Calculated properties

NiPt2Si3Ti3 (space group #9) was studied in SevenNet-l3i5 (machine-learned potential), where its polycrystalline shear wave velocity equals 2.552 km/s and its ΘD (elastic) equals 338.7 K.
Within MACE-MPA-0 (machine-learned potential), NiPtRu4 (space group #8) (Cm-ordered, unlike-pair fraction 50%) is found to have a polycrystalline shear wave velocity of 3.304 km/s and a ΘD (elastic) of 459.3 K.
ordered Hf0.5Zr0.5Fe2 (space group #164) (fixed HfTiFe4 cell) was studied in r²SCAN, where its polycrystalline shear wave velocity equals 3.150 km/s and its ΘD (elastic) equals 434.0 K.
Within PBEsol, MnFe5Ga4 (space group P4/mmm) is found to have a polycrystalline shear wave velocity of 3.285 km/s and a ΘD (elastic) of 485.4 K.
Mn2Mo3Ni3Pt2 (space group #123) was studied in PBEsol, where its polycrystalline shear wave velocity equals 3.026 km/s and its ΘD (elastic) equals 424.8 K.
Ag2Al2STe3 (space group P1) (P1 order with 42% unlike pairs) was studied in SevenNet-0 (machine-learned potential), where its polycrystalline shear wave velocity equals 1.576 km/s and its ΘD (elastic) equals 172.3 K.
Al2CoFeMn2Ni2 (space group #115) (fixed Mn2FeIr2CoAl2 cell) was studied in PBEsol, where its polycrystalline shear wave velocity equals 3.458 km/s and its ΘD (elastic) equals 494.5 K.
AuCaCoSi2 (space group #119) was studied in r²SCAN, where its polycrystalline shear wave velocity equals 3.063 km/s and its ΘD (elastic) equals 394.2 K.
Br2Cl4CsIrRb (space group #119) was studied in PBEsol, where its polycrystalline shear wave velocity equals 1.178 km/s and its ΘD (elastic) equals 127.3 K.
ScSb (space group P63/mmc) (started as NiAs type) was studied in HISS, where its polycrystalline shear wave velocity equals 2.944 km/s and its ΘD (elastic) equals 328.7 K.
Within PBEsol, CdMg4S6Zn (space group #10) is found to have a polycrystalline shear wave velocity of 3.595 km/s and a ΘD (elastic) of 457.4 K.
CrGaPt2 (space group #123) was studied in PBEsol, where its polycrystalline shear wave velocity equals 2.471 km/s and its ΘD (elastic) equals 337.8 K.
Within PBEsol, Al8Fe4Hf (space group #139) (under 5 GPa) is found to have a polycrystalline shear wave velocity of 4.258 km/s and a ΘD (elastic) of 594.1 K.
Within PBEsol, MgCd2HgS4 (space group I-42m) is found to have a polycrystalline shear wave velocity of 1.860 km/s and a ΘD (elastic) of 215.4 K.
Within PET-OMAD-S+D3(BJ) (machine-learned potential), Be3ZnTe3S (space group Imm2) (Cm order with 42% unlike pairs) is found to have a polycrystalline shear wave velocity of 2.687 km/s and a ΘD (elastic) of 324.5 K.
HgNaTe (space group #12) was studied in r²SCAN, where its polycrystalline shear wave velocity equals 0.913 km/s and its ΘD (elastic) equals 94.46 K.